DFT results

DFT-PBEsol predicts that Au substituting for Pt in PtI2 (space group P-1) (1 in 12) has a ΔE_sub of 0.46 eV.
PET-OMat-S (machine-learned potential) gives Bi on the Se site (site 3 of 3) in TiSSe (space group P3m1) (substituted fraction x = 1/12) (remark: doubtful: it includes the strain energy of another functional's geometry) a ΔE_sub of 1.40 eV.
DFT-PBE gives In substituting for Hg in HgZn2S3 (space group P63mc) (1 in 6) a ΔE_sub of -0.30 eV.
DFT-PBE predicts that Au on the Cd site in Zn2CdS3 (space group I-4m2) (substituted fraction x = 1/5) has a ΔE_sub of 2.22 eV.
DFT-PBEsol gives Pb substituting for In in InAlO3 (space group R32) (1 in 8) a ΔE_sub of 2.76 eV.
vdW-DF2 gives Sn substituting for P in SbPO4 (space group P21/m) (1 in 4) (remark: doubtful: it includes the strain energy of another functional's geometry) a ΔE_sub of 4.76 eV.
PBE+D3(BJ) gives Ga on the Sn site in 1T-SnSe2 (substituted fraction x = 1/9) a ΔE_sub of 0.67 eV.
WC predicts that Bi on the Te site in Cu2Li2SeTe (space group P4mm) (substituted fraction x = 1/4) (remark: doubtful: it includes the strain energy of another functional's geometry) has a ΔE_sub of 1.16 eV.
DFT (r2SCAN) gives P on the Si site (next to 1 Ge and 3 Si) in GeSi3 (space group P2/m) (substituted fraction x = 1/24) a ΔE_sub of 0.35 eV.
DFT (LDA) predicts that W on the Ta site in NbTaLi2S6 (space group Pmc21) (substituted fraction x = 1/4) (remark: doubtful: it includes the strain energy of another functional's geometry) has a ΔE_sub of 1.66 eV.
DFT-PBE predicts that Ga on the Cd site in Zn3CdMg2O6 (space group P3m1) (substituted fraction x = 1/4) (remark: doubtful) has a ΔE_sub of -0.08 eV.
MACE-MPA-0 (machine-learned potential) gives N substituting for P (next to 3 Al and 1 P) in GaAlP2 (space group R3m) (1 in 14) a ΔE_sub of 0.02 eV.
DFT-PBEsol gives Sb on the Si site in SiGe (space group P3m1) (substituted fraction x = 1/18) (remark: doubtful) a ΔE_sub of 0.76 eV.
DFT (LDA) predicts that Ga on the Si site (site 6 of 8) in TiZrHf2Si8 (space group Pm) (substituted fraction x = 1/16) has a ΔE_sub of 0.08 eV.
DFT-PBEsol predicts that Ge on the As site (site 2 of 4) in Al4GaPAs4 (space group R3m) (substituted fraction x = 1/16) (remark: doubtful: it includes the strain energy of another functional's geometry) has a ΔE_sub of 1.32 eV.
r2SCAN+SOC predicts that P on the B site in Mo3B2 (space group P4/mbm) (substituted fraction x = 1/12) (remark: doubtful: it includes the strain energy of another functional's geometry) has a ΔE_sub of 0.90 eV.